Simulation summary

With r²SCAN + harmonic transition-state theory, we obtain for a Ge dangling bond (backed by three Si) near the interface of SiO2 on relaxed Si0.75Ge0.25(001) (0.5 Å into the Si0.75Ge0.25 from interface 2, total charge +1, reaction: Ge-H + H in a bond of the channel → bare Ge + H2) (remark: one path at one site in one model; may include a change elsewhere in the stack; the reactants have a lower arrangement; only H's modes are counted; no tunnelling; the same calculation in HSE06 missed its lab check) a hydrogen/deuterium rate ratio of the forward reaction at 125 °C of 2.5 and a hydrogen/deuterium rate ratio of the forward reaction at 400 °C of 1.8.